Simulation summary

Task: estimate the DFT-PBEsol result for Ba5In (P4/mmm) (+2.4% biaxial strain in the (100) plane, other dimensions held).
Answer: wavenumber of the lowest-lying optical phonon at the Brillouin zone centre (negative if imaginary) 22.61 cm⁻¹

Task: estimate the DFT-r2SCAN result for ordered Sn0.5Ge0.5 (P6_3mc) (remark: metallic, and in good metals electrons carry most of the heat; the lattice part leaves out scattering by electrons, so may be too high).
Answer: wavenumber of the lowest-lying optical phonon at the Brillouin zone centre (negative if imaginary) 37.84 cm⁻¹, average lattice thermal conductivity at 300 K 30.40 W m⁻¹ K⁻¹, in-plane (⊥ c) lattice thermal conductivity at 300 K 31.43 W m⁻¹ K⁻¹, c-axis component of the lattice thermal conductivity tensor at 300 K 28.34 W m⁻¹ K⁻¹ and direction-averaged lattice contribution to the thermal conductivity at 300 K with every element isotopically pure 32.98 W m⁻¹ K⁻¹

Task: estimate the DFT-PBEsol result for AuLi2Zn (F-43m).
Answer: wavenumber of the lowest-lying optical phonon at the Brillouin zone centre (negative if imaginary) 135.0 cm⁻¹, EPC constant λ 0.450 and electronic mean free path ℓ at 300 K 10.21 nm

Task: estimate the SevenNet-0 (machine-learned potential) result for RuCuAl2 (Cm) (remark: doubtful: it relaxed to a cell whose proportions differ from the given one's by over 8%).
Answer: wavenumber of the lowest-lying optical phonon at the Brillouin zone centre (negative if imaginary) 120.0 cm⁻¹

Q: What does DFT-HSE06 give for MoNi (P4/mmm) (same cell size and shape as MoIr) (remark: doubtful: the cells may be in different spin or electronic states, so their differences needn't come from the stated change)?
A: The wavenumber of the lowest-lying optical phonon at the Brillouin zone centre (negative if imaginary) is 144.4 cm⁻¹.

Task: estimate the DFT-PBEsol result for AuPbSb (F-43m).
Answer: wavenumber of the lowest-lying optical phonon at the Brillouin zone centre (negative if imaginary) 83.45 cm⁻¹

Q: What does SevenNet-0 (machine-learned potential) give for Mg3ZnGa2Al3 (P-62m)?
A: The wavenumber of the lowest-lying optical phonon at the Brillouin zone centre (negative if imaginary) is 72.83 cm⁻¹.

Task: estimate the DFT-HSE06 result for SrCa2LaNi (P4/mmm) (under biaxial strain of -2.25% in the (100) plane, other dimensions fixed).
Answer: wavenumber of the lowest-lying optical phonon at the Brillouin zone centre (negative if imaginary) 53.80 cm⁻¹

Task: estimate the PET-OMat-S (machine-learned potential) result for ordered Ag2MgIn0.5Ga0.5 (P4/mmm).
Answer: wavenumber of the lowest-lying optical phonon at the Brillouin zone centre (negative if imaginary) 19.81 cm⁻¹

Q: What does PET-MAD-S 1.6 (machine-learned potential) give for MgZnSeS (P1) (on the lattice of MgCdSeS)?
A: The wavenumber of the lowest-lying optical phonon at the Brillouin zone centre (negative if imaginary) is 60.69 cm⁻¹.

Q: What does DFT-r2SCAN give for ordered HfGe0.25Sn0.75 (P-43m) (same cell size and shape as Pb4GeSn3)?
A: The wavenumber of the lowest-lying optical phonon at the Brillouin zone centre (negative if imaginary) is 43.26 cm⁻¹.

Q: What does DFT-PBEsol give for La2PtCu (Amm2) (-3.6% biaxial strain parallel to (100))?
A: The wavenumber of the lowest-lying optical phonon at the Brillouin zone centre (negative if imaginary) is 69.89 cm⁻¹.